Calculated properties

Formula; Space group; Functional; Remark; Photon energy hν at the 1 per micron onset of direct absorption [eV]; Theoretical blueshift of the absorption onset from the bandgap [eV]; Photon energy hν at the 10 per micron onset of direct absorption [eV]; α_direct at λ = 589 nm [per μm]; Photovoltaic efficiency limit of a 0.5 μm film from direct optical transitions [%]
CaNp2Cl8; C2/m; r2SCAN+rVV10 shifted to the HSE06 gap; -; 3.54; 0.05; 3.57; 0.00; 1.1
Cs2BiWO4(PO4); Ibca, #73; r2SCAN shifted to the HSE06 gap+SOC; -; 4.82; 0.11; 4.88; 0.00; 0.0
Sr4N2BrCl; R-3m; r2SCAN shifted to the HSE06 gap; -; 2.95; 0.02; 3.67; 0.00; 5.1
CsBBr4; Cmcm, #63; r2SCAN+rVV10 shifted to the HSE06 gap; -; 6.20; 0.26; 6.72; 0.00; 0.0
C12H10Cl2N2O6; P-1, #2; r2SCAN+rVV10 shifted to the HSE06 gap; -; 3.91; 0.01; 4.03; 0.00; 0.1
Sm2As4O9; P-1, #2; r2SCAN shifted to the HSE06 gap; 4f levels left out; 4.61; 0.14; 5.14; 0.00; 0.0
RbCdBr3; Pnma, #62; r2SCAN+rVV10 shifted to the HSE06 gap; -; 4.25; 0.16; 5.05; 0.00; 0.0
C22H15ClN2; P-1, #2; r2SCAN+rVV10 shifted to the HSE06 gap; -; 3.42; 0.04; 3.47; 0.00; 1.6